First-principles data

We ran HSE06 on YWN3 (space group Ama2) and found that its calculated direct band gap is 2.73 eV, its calculated SOC-corrected band gap is 2.50 eV and its calculated spin-orbit-corrected direct band-gap energy is 2.72 eV.